DFT results

crystal	space group	system	theory	IP [eV]
zinc nitride(110)	Ia-3	Zn-terminated, with Zn2N beneath, from the bulk band edges	hybrid DFT (HSE06)	4.58
johachidolite CaAlB3O7(110)	-	terminated by half a layer of BO, with O beneath, from the bulk band edges	hybrid DFT (HSE06)	9.11